{"compound": "Tl2Zr3OF12", "space_group": "R-3m", "method": "r2SCAN + spin-orbit coupling", "hole-band spin splitting [meV]": 0.00, "linear-in-k valence-band spin-splitting parameter [eV Å]": 0.00, "conduction-band spin splitting Δ_c [meV]": 0.00, "spin-splitting parameter α of the conduction band [eV Å]": 0.00}
{"compound": "Sr2SnO4", "space_group": "P42/ncm", "method": "r2SCAN + spin-orbit coupling", "hole-band spin splitting [meV]": 0.00, "linear-in-k valence-band spin-splitting parameter [eV Å]": 0.00, "conduction-band spin splitting Δ_c [meV]": 0.00, "spin-splitting parameter α of the conduction band [eV Å]": 0.00}
{"compound": "PbCeTeO6", "space_group": "P-31c", "method": "r2SCAN + spin-orbit coupling", "hole-band spin splitting [meV]": 0.00, "linear-in-k valence-band spin-splitting parameter [eV Å]": 0.00, "conduction-band spin splitting Δ_c [meV]": 0.00, "spin-splitting parameter α of the conduction band [eV Å]": 0.00}
{"compound": "SrCaAg2As2", "space_group": "P-3m1", "method": "r2SCAN + spin-orbit coupling", "hole-band spin splitting [meV]": 0.00, "linear-in-k valence-band spin-splitting parameter [eV Å]": 0.00, "conduction-band spin splitting Δ_c [meV]": 0.00, "spin-splitting parameter α of the conduction band [eV Å]": 0.00}
{"compound": "K3VTe2Se2", "space_group": "Fmm2", "method": "r2SCAN + spin-orbit coupling", "hole-band spin splitting [meV]": 0.00, "conduction-band spin splitting Δ_c [meV]": 0.00, "spin-splitting parameter α of the conduction band [eV Å]": 0.09}
{"compound": "CuCdRhF6", "space_group": "P42nm", "method": "r2SCAN + spin-orbit coupling", "hole-band spin splitting [meV]": 9, "conduction-band spin splitting Δ_c [meV]": 0.00, "spin-splitting parameter α of the conduction band [eV Å]": 0.06}
{"compound": "CdAu2Br4", "space_group": "I-42m", "method": "r2SCAN + spin-orbit coupling", "hole-band spin splitting [meV]": 9, "linear-in-k valence-band spin-splitting parameter [eV Å]": 0.21, "conduction-band spin splitting Δ_c [meV]": 0.00, "spin-splitting parameter α of the conduction band [eV Å]": 0.10}
{"compound": "C2H5ClN4", "space_group": "P21/c", "method": "r2SCAN + spin-orbit coupling", "hole-band spin splitting [meV]": 0.00, "linear-in-k valence-band spin-splitting parameter [eV Å]": 0.00, "conduction-band spin splitting Δ_c [meV]": 0.00, "spin-splitting parameter α of the conduction band [eV Å]": 0.00}
{"compound": "Ba3GaO4F", "space_group": "I4/mcm", "method": "r2SCAN + spin-orbit coupling", "hole-band spin splitting [meV]": 0.00, "linear-in-k valence-band spin-splitting parameter [eV Å]": 0.00, "conduction-band spin splitting Δ_c [meV]": 0.00, "spin-splitting parameter α of the conduction band [eV Å]": 0.00}
{"compound": "C14H11NO4", "space_group": "C2/c", "method": "r2SCAN + spin-orbit coupling", "hole-band spin splitting [meV]": 0.00, "linear-in-k valence-band spin-splitting parameter [eV Å]": 0.00, "conduction-band spin splitting Δ_c [meV]": 0.00, "spin-splitting parameter α of the conduction band [eV Å]": 0.00}
{"compound": "C5H6BiCl4N", "space_group": "Cc", "method": "r2SCAN + spin-orbit coupling", "hole-band spin splitting [meV]": 0.00, "conduction-band spin splitting Δ_c [meV]": 24, "spin-splitting parameter α of the conduction band [eV Å]": 0.21}
{"compound": "Cd2ScSbO6", "space_group": "R3", "method": "r2SCAN + spin-orbit coupling", "hole-band spin splitting [meV]": 9, "linear-in-k valence-band spin-splitting parameter [eV Å]": 0.08, "conduction-band spin splitting Δ_c [meV]": 0.00}